Q: What does PBEsol give for Mn2Fe2Co3 (R3m, No. 160)?
A: The E_form is 0.05 eV atom⁻¹.

Task: estimate the r2SCAN result for Ni2Au (P-3m1, No. 164) (with the lattice vectors of Rh2Au).
Answer: bulk modulus 75 GPa

Task: estimate the TPSS result for Y2Ir2Co (Immm, No. 71) (under 15 GPa pressure).
Answer: average volume per atom 17.6 Å3/atom

Q: What does PBEsol give for ZnCd4S4Se (P1, No. 1) (-1.5% uniaxial deformation along [010], cell otherwise fixed)?
A: The total energy per atom referenced to zero strain is 1.951 meV atom⁻¹ and the longitudinal stress in uniaxial tension (+) or compression (−) is -1.429 GPa.

Q: What does r2SCAN give for YZnAl4 (F-43m, No. 216)?
A: The E_form is -0.13 eV atom⁻¹.

Task: estimate the PBEsol result for GaTaO4 (Immm).
Answer: bulk modulus 214 GPa

Task: estimate the PBEsol result for Mn5PtNi2 (I4/mmm, No. 139) (remark: doubtful).
Answer: average volume per atom 11.5 Å3/atom

Task: estimate the HSE06 result for PtAg3 (Pm-3m) (+2.4% shear strain between [001] and [110]).
Answer: calculated band-gap energy 0.00 eV